DFT results

- Mn2ZrTe4 [P2_1/m]: r2SCAN+rVV10 shear modulus 25 GPa, Young's modulus 64 GPa
- gadolinium zirconate pyrochlore, (111) surface plane: DFT-r2SCAN surface energy 1.06 J/m2
- Sr2MgSb2 [Cmc2_1]: DFT-r2SCAN net magnetic moment 0.00 μB/atom
- TaGa2Si [Cmmm]: DFT-PBEsol volume 15.3 Å³/atom
- Nowotny–Juza LiCdP: r2SCAN+rVV10 density 4.47 g/cm³, energy above competing phases -84 meV/atom, cohesive energy 2.72 eV/atom
- BaCuAl3N4 [P-1]: DFT-HSE06 net magnetic moment 0.00 μB/atom
- EuHg7Zn8Se8S8 [R3m]: r2SCAN+rVV10 volume 24.4 Å³/atom
- RhB8 [P-3m1]: DFT-r2SCAN net magnetic moment 0.00 μB/atom
- HoCd2NbO6 [P2_1]: DFT-r2SCAN (remark: 4f levels left out) calculated band gap 3.25 eV
- Lu2YC [P6_3mc]: r2SCAN+D4 density 7.97 g/cm³, energy above competing phases 17 meV/atom, states at Fermi level 0.71 per eV per atom
- KLaTiO4 [P4/nmm]: DFT-r2SCAN formation energy -3.27 eV/atom
- Fe2Pd2PtAl [P2/m]: DFT-r2SCAN net magnetic moment 0.00 μB/atom